Computed values

Ba2SnTiO6 [P4/mmm] by MACE-MPA-0 (machine-learned potential) -> bulk modulus K 146 GPa
ZnSnSbP [Cc] by DFT-r2SCAN -> ZnSnSb2–ZnSnP2 mixing energy (I-42d endmembers as reference) 27.10 meV per atom
C49 TiSi2 [Cmcm], (001) surface, 3.6 Å film by DFT (LDA) -> E_vac − E_F 4.5 eV; vs experimental value: TiSi2 (Fddd): work function = 3.95 eV
copper(II) selenide [Pmmn], 2D sheet, 4-layer stack by PBE+D3(BJ) -> mean nearest-neighbour distance 2.411 Å, thickness between the outermost atoms 22.77 Å, average spacing between adjacent layers 6.350 Å
Sb2OTe2 [C2/m], sheet, 2 layers by r²SCAN+rVV10 -> calculated band gap E_g 0.5 eV
NiAs-type nickel bismuthide, (10-10) facet, 10.9 Å thick film by DFT-PBE -> mean nearest-neighbour distance 2.639 Å, distance between the top and bottom atomic planes of the slab 9.408 Å, minimum nearest-neighbour distance 2.550 Å
lithium [P-3m1] by DFT-r2SCAN -> density of states within about 0.4 eV of the Fermi energy 0.431 states/eV per atom
titanium monosulfide [P-6m2], (11-20) facet, 6.4 Å thick film by DFT-PBE -> density of states within about 0.2 eV of the Fermi energy 0.860 states/eV per atom
TaNbO5 [Pm], neutral interstitial lithium atom, 28-atom supercell, elemental reference states by DFT-PBE -> E_form -1.7 eV
GeSb2SeTe3 [R3m] by DFT-PBE (remark: doubtful: it includes the strain energy of another functional's geometry) -> E_form -0.1 eV atom⁻¹
RbAu4In2 [I4/mcm], neutral gold antisite on the indium site, 28-atom supercell, elemental reference states by DFT-r2SCAN -> E_form 0.7 eV
WMoTe4 [Pm], sheet, 2 layers by PBE+D3(BJ) -> density of states within about 0.2 eV of the Fermi energy 0.223 states/eV per atom
HfPdAl [F-43m] by DFT-PBEsol -> calculated band gap E_g 0.0 eV
monoclinic hafnium oxide [P2_1/c], neutral missing hafnium atom, 24-atom simulation cell by DFT-PBE -> mean outward NN displacement Δr around the defect 0.187 Å, maximum change in position of a host atom 0.329 Å
thallium tetrafluoroaluminate [I4/mcm], neutral missing thallium atom, 24-atom simulation cell by DFT-PBEsol -> calculated widest band gap in the vicinity of the Fermi level 3.944 eV, calculated gap between the highest occupied and lowest unoccupied levels 0.000 eV
Cs2Hg3S4 [Ibam], barium atom occupying a cesium lattice site, 12.5% Ba doping by DFT-PBEsol (remark: doubtful) -> b 11.53 Å